Within ωB97X-D3(BJ), the gas-phase reaction NiCl2 + PH3 → Ni(PH2)Cl + HCl is found to have a reaction entropy at 298 K and 1 bar of 20.1 J/(mol K) and a zero-point contribution to the reaction enthalpy of -5.2 kJ/mol.
Within PBEsol on rescaled r2SCAN geometries, cleavage through a sheet of Cd on Ru sites in the (0001) plane of Ru (space group P63/mmc) (3.95 Cd per nm² or 1 per 4 primitive cells of the plane, neutral cell, cut between atomic planes 2.13 Å apart) (remark: not checked against measurements; may be of another magnetic state) is found to have a relaxed work of separation (both faces together) of 4.63 J/m².
The metal atom (of those within 4 Å) whose 1s level changes most at interstitial H (charge +1) in amorphous indium gallium zinc oxide with an atomic ratio of In:Ga:Zn = 4:1:1 was studied in LAK ΔSCF on r2SCAN geometries (remark: not checked against measurements; a learned potential made the glass; some sites include a lasting rearrangement of the glass), where its scatter (1σ) of the core-level Zn 2p binding-energy shift (over 4 sites where that is Zn) equals 0.45 eV.
The etch reaction BaF2(s) + 2 HCOOH(g) → Ba(HCOO)2(g) + 2 HF(g) of BaF2 bulk (space group Fm-3m) was studied in r2SCAN+rVV10, where its overall reaction energy per atom removed equals 3.64 eV.
the O interstitial near the amorphous Al2O3/monolayer MoS2 interface (2.1 Å into amorphous Al2O3 from interface 1, bonded to 1 Al + 1 O at charge +2 and to 2 Al + 1 H at charge -2) was studied in TASK (remark: one site in one model; a metastable level in HSE06; the glass itself may hold the carrier; includes a wider rearrangement of the stack; not converged with the cell's size; an unsure charge correction; its depth differs with its charge; the same calculation in HSE06 missed its lab check), where its transition level above valence band of monolayer MoS2 (+2/+1) equals 0.62 eV.
Within DFT-r2SCAN, Hf on La's site next to a vacancy of La in hexagonal La2O3 (space group P-3m1) (charge 0, on the O site with 4 La at 2.37 to 2.45 Å) (remark: such values missed their lab check, which had only other elements) is found to have an initial-state La 3d binding-energy shift from the perfect crystal (one atom 3.0 Å from the defect's centre, the lower in value of 2 sorts there) of -0.03 eV, an initial-state La 3d binding-energy shift from the perfect crystal (one atom 3.0 Å from the defect's centre, the higher in value of 2 sorts there) of 0.18 eV and an initial-state La 3d binding-energy shift from the perfect crystal (one atom 3.4 Å from the defect's centre) of 0.10 eV.
monoclinic (P21/c) Hf0.5Zr0.5O2 with Gd on 12.5% of cation sites and F on 6.25% of anion sites (zero pressure, one Hf14Zr14Gd4O60F4 SQS) was studied in r2SCAN+rVV10, where its mean Bader charge of Gd equals 2.22 e, its mean Bader charge of Hf equals 2.72 e, its mean Bader charge of Zr equals 2.68 e, its mean Bader charge of O equals -1.36 e and its mean Bader charge of F equals -0.81 e.
Randomly distributed Mo_Rh substitutional defects in cubic Rh (space group Fm-3m, #225) (N_defects/N_sites = 12.0/100) was studied in r2SCAN on PBEsol geometries, where its density of states at the Fermi level equals 1.0 states/(eV atom).
A Ga atom (bonded to 4 O at 1.81 to 1.90 Å) in amorphous indium gallium zinc oxide with an atomic ratio of In:Ga:Zn = 2:3:1 (defect-free quenched configuration #7) was studied in r2SCAN with semicore states (remark: such values missed their lab check; a learned potential made the glass), where its quadrupole coupling C_Q of ⁷¹Ga equals -22.8 MHz.
Within r2SCAN ΔSCF on r2SCAN+rVV10 geometries, a C atom (bonded to 2 H, C and Zn) of intact adsorbed ZnEt2 on hydroxyl-terminated wurtzite ZnO(0001) with bridging OH at a surface density of 5.6 nm⁻² (θ = 0.92 nm⁻²) (remark: its lab check passed, but had no case like this; the slab has an unscreened polarization field; the slab's own field lowers the top's lines by roughly 0.2 eV against the substrate's; at best metastable, as a reacted form is lower; a bond of the surface opens) is found to have a core-level C 1s binding energy (from the vacuum level of the adsorbate-free surface, calibrated to one measured line) of 287.21 eV.
a 2-atom W cluster on bare NiAl(110) (lowest flat-lying form) was studied in r2SCAN+rVV10, where its shortest W-W distance within the cluster equals 2.22 Å, its shortest distance to a surface Ni atom equals 2.40 Å, its net Bader charge on the cluster equals -0.85 e, its net Hirshfeld spin moment on the cluster equals 0.0 μB and its adhesion energy against the free cluster frozen in this shape (positive if bound) equals 6.35 eV.
Chlorine replacing selenium in zincblende ZnSe (space group F-43m, #216) (most stable configuration of each charge state) was studied in DFT-r2SCAN (remark: not checked against measurements), where its isotropic principal value of the elastic dipole (positive if it expands the crystal) (charge +1, Fermi level at the valence band top) equals 2.1 eV.
Within r2SCAN+rVV10//rev-vdW-DF2, H2 adsorbed on the Cl-precovered (7.8 nm⁻²), Al/Ir-terminated IrAl(110) surface (slab area 1.02 × 10⁻¹⁴ cm² per cell) (remark: the same calculation in rev-vdW-DF2 missed its lab check on clean surfaces) is found to have an adsorption energy (negative if bound) of -0.04 eV.
Within DFT-r2SCAN, O on N's site next to interstitial H in h-BN (space group P63/mmc) (at the measured lattice, charge +1, Cs symmetry, atom: the defect's H, with 1 B as neighbours) is found to have an on-site force constant (stiffest axis, with all other atoms held) of 9.52 eV/Å², an on-site force constant (middle axis, with all other atoms held) of 3.09 eV/Å², an on-site force constant (softest axis, with all other atoms held) of 2.33 eV/Å² and a harmonic zero-point energy with H less that with D of 59 meV.
Within RPBE//rev-vdW-DF2, the splitting of surface-bound CH3CH2I into surface-bound CH3CHI and one hydrogen adatom on iridium (111) precovered with methylcyclopentadienyl at an areal density of 1.9 nm⁻² (slab area 1.61 × 10⁻¹⁴ cm² per cell) (remark: not checked against measurements) is found to have a reaction energy (each species adsorbed separately) of 0.33 eV.
Within DFT-r2SCAN, a Ga atom (bonded to 4 O; 3.67 Å from the defect) at an O vacancy with one H 3.8 Å away (charge -1; as H on metal; the missing O was bonded to 3 Ga; the metals nearest to the vacant site are Ga at 1.4 Å, In at 2.1 Å, Zn at 2.4 Å, Ga at 3.3 Å and Ga at 3.4 Å) in amorphous indium gallium zinc oxide with an atomic ratio of In:Ga:Zn = 1:3:2 (remark: such values missed their lab check; a learned potential made the glass; metals trap two of the electrons, and in HSE06 such forms are almost never as stable as charge +1) is found to have a quadrupole coupling C_Q of ⁷¹Ga of -17.3 MHz and a field-gradient asymmetry η of 0.70.
Within r2SCAN-D4/SMD//B3LYP-D4, the aqueous cleavage of the Si-O bond of Si(OH)3-OAs(OH)2 (a cluster model of arsenic-doped oxide) by two HF (3 additional explicit water molecules, 1 M preassociated etchant, associative pathway) (remark: this method missed its lab check; the change with temperature is unreliable) is found to have a log10 of the Eyring rate per bond in s⁻¹ (80 °C, 1 mol/L of preassociated etchant) of 4.0.
aniline adsorbed on α-cristobalite SiO2(101) with 4.9 OCH3 per nm² (intact molecule, surface coverage 0.61 nm^-2) was studied in ωB97M-V//r2SCAN+rVV10 (remark: not checked against measurements; at best metastable, as a reacted form is lower in r2SCAN+rVV10), where its adsorption energy (negative if bound) equals -0.65 eV.
A fluorine vacancy paired with lanthanum replacing calcium in cubic CaF2 (space group Fm-3m, #225) (most stable configuration of each charge state) was studied in DFT-r2SCAN (remark: not checked against measurements), where its transition level above valence band (+1/0) equals 6.66 eV, its pressure coefficient of the transition level's height above the valence band (+1/0) equals 19 meV/GPa and its pressure coefficient of the transition level's depth below the conduction band (+1/0) equals 49 meV/GPa.
An O atom (bonded to 1 Ga and 3 Zn; 3.83 Å from the defect) at an O vacancy (charge 0; the missing O was bonded to 3 Ga; nearest metals Ga at 1.6 Å, Ga at 1.7 Å, Zn at 3.4 Å, Zn at 3.4 Å and Ga at 3.5 Å) in amorphous Ga-Zn-O with Ga:Zn = 2:1 was studied in HSE06 on r2SCAN geometries (remark: such values missed their lab check; a learned potential made the glass; includes a lasting rearrangement of the glass), where its quadrupole coupling C_Q of ¹⁷O equals 0.70 MHz.
Re dissolved in cubic TiN (space group Fm-3m, #225) (element-rich limits at μ_i = μ_i(pure element) or where a vacancy formation energy reaches zero, other compounds neglected) was studied in DFT-r2SCAN (remark: not checked against measurements), where its equilibrium activation energy of diffusion as an interstitial, from its most stable site (Ti-rich) equals 8.42 eV and its equilibrium activation energy of diffusion as an interstitial, from its most stable site (N-rich) equals 10.63 eV.
Randomly distributed Mg_Cu substitutional defects in cubic Cu (space group Fm-3m, #225) (N_defects/N_sites = 25.0/100) was studied in DFT-PBEsol (remark: the lattice partly rebuilt itself on relaxing; a cell changed shape, which a film might not allow), where its shortest distance from Mg to the nearest Mg equals 2.64 Å, its shortest distance from Mg to the nearest Cu equals 2.46 Å and its shortest distance from Cu to the nearest Cu equals 2.31 Å.
A C atom (bonded to 3 H and Ga; C-Ga 1.96 Å) of intact adsorbed GaMe3 on clean (110)-oriented GaAs surface (θ = 0.74 nm⁻²) was studied in r2SCAN ΔSCF on r2SCAN+rVV10 geometries (remark: its lab check passed, but had no case like this; at best metastable, as a reacted form is lower), where its core-level C 1s binding energy (from the vacuum level of the adsorbate-free surface, calibrated to one measured line) equals 288.16 eV.
Within DFT-r2SCAN, the 17 O atoms (those within 4 Å of the defect) at an O vacancy with one H 2.7 Å away (charge -1; as H on metal; the missing O was bonded to 4 Zn; the metals nearest to the vacant site are Zn at 1.6 Å, Zn at 1.7 Å, Zn at 1.7 Å, Zn at 2.8 Å and Zn at 3.1 Å) in amorphous In-Zn oxide (In:Zn = 1:5) (remark: not checked against measurements; a learned potential made the glass; metals trap two of the electrons, and in HSE06 such forms are almost never as stable as charge +1; without the cell's charged background, about 0.2 eV higher per unit of positive charge) is found to have a mean initial-state O 1s binding-energy shift (relative to the same atoms without the defect) of -0.12 eV.